Calculated properties

We ran transition-state theory on rev-vdW-DF2//r²SCAN+rVV10 on the reaction HfCp(NMe2)3 → C11H22HfN3* + H* (by C-H scission; HfCp(NMe2)3 = (cyclopentadienyl)tris(dimethylamido)hafnium) at a full inhibitor layer of (dimethylamino)trimethylsilane (bound by SiMe3(NMe2) → SiC5H14N* + ½ H2; 1.9 per nm²) on clean Ru(0001) (surface cell area 1.57 nm², p = 10 Pa) (remark: not checked against measurements; an unconfirmed saddle; assumes that the H is carried off; the inhibitors move aside, over an unknown barrier; with estimated vibrations) and found that its log10 of the net rate per site in s⁻¹, ignoring competing reactions (150 °C) is -12.9, its log10 of the net rate per site in s⁻¹, ignoring competing reactions (250 °C) is -11.8 and its log10 of the net rate per site in s⁻¹, ignoring competing reactions (350 °C) is -11.0.